DFT results

| crystal | case | method | remark | result |
|---|---|---|---|---|
| Ru(acac)2* → Ru(acac)* + acac* on Ru(10-15) | acac: acetylacetonate | harmonic transition-state theory on optB88-vdW//rev-vdW-DF2 | the same calculation in rev-vdW-DF2 missed its lab check on barriers; the barrier may be too low, as DFT didn't follow the whole path | lg(k_fwd/s⁻¹) at 200 °C 9.4; lg(k_fwd/s⁻¹) at 300 °C 10.0; lg(k_fwd/s⁻¹) at 400 °C 10.3; log10 of the site-normalized backward rate constant in s⁻¹ at unit coverages, 300 °C 5.0 |
| the reaction MoCl5* + H* → MoCl4* + HCl* on Mo(110) precovered with 10.7 H per nm² | 1.12 nm² cell | harmonic transition-state theory on optB88-vdW//rev-vdW-DF2 | the same calculation in rev-vdW-DF2 missed its lab check on clean surfaces' barriers; the layer rearranges into a higher form than its reference, and a lower one may exist; an adsorbed state may be short-lived; it may split as it lands; a ligand has nearly left the adsorbed molecule; only an estimate, as no saddle converged; may be too fast, as any rise to the separated fragments isn't counted | lg(kf/s⁻¹) at 200 °C, site-normalised, unit coverages -5.0; lg(kf/s⁻¹) at 300 °C, site-normalised, unit coverages -1.8; lg(kf/s⁻¹) at 400 °C, site-normalised, unit coverages 0.4 |
| COOH* → CO2* + H* on Ir(111) | - | harmonic transition-state theory on optB88-vdW//rev-vdW-DF2 | the same calculation in rev-vdW-DF2 missed its lab check on barriers | lg(k_fwd/s⁻¹) at 200 °C 4.0; lg(k_fwd/s⁻¹) at 300 °C 5.6; lg(k_fwd/s⁻¹) at 400 °C 6.7; log10 of the site-normalized backward rate constant in s⁻¹ at unit coverages, 300 °C 3.5 |
| the reaction Rh(EtCp)* + O* → Rh* + cyclo[C(CH2CH3)(O)CHCHCHCH]* on Rh(111) | - | harmonic transition-state theory on RPBE//rev-vdW-DF2 | the saddle is only one stage's, and another may be higher; a much lower path may exist; DFT didn't follow the whole path | lg(kf/s⁻¹) at 200 °C, site-normalised, unit coverages -12.4; lg(kf/s⁻¹) at 300 °C, site-normalised, unit coverages -8.1; lg(kf/s⁻¹) at 400 °C, site-normalised, unit coverages -5.2; log10 of the site-normalized backward rate constant in s⁻¹ at unit coverages, 300 °C 7.2 |
| CH3CC* dissociation to CH2CC* + H* over ε-TaN(10-11) with N termination | - | harmonic transition-state theory on r2SCAN+rVV10//rev-vdW-DF2 | the same calculation in rev-vdW-DF2 missed its lab check on barriers | lg(k_fwd/s⁻¹) at 200 °C 7.6; lg(k_fwd/s⁻¹) at 300 °C 8.6; lg(k_fwd/s⁻¹) at 400 °C 9.3; log10 of the site-normalized backward rate constant in s⁻¹ at unit coverages, 300 °C 1.0 |
| reaction Ru(cyclo[CCHCHCHCH])(Cp)* → Ru(Cp)* + cyclo[CCHCHCHCH]* on Al-terminated RuAl(100) | - | harmonic transition-state theory on optB88-vdW//rev-vdW-DF2 | the same calculation in rev-vdW-DF2 missed its lab check on barriers | lg(k_fwd/s⁻¹) at 200 °C 6.6; lg(k_fwd/s⁻¹) at 300 °C 7.7; lg(k_fwd/s⁻¹) at 400 °C 8.5; log10 of the site-normalized backward rate constant in s⁻¹ at unit coverages, 300 °C 6.7 |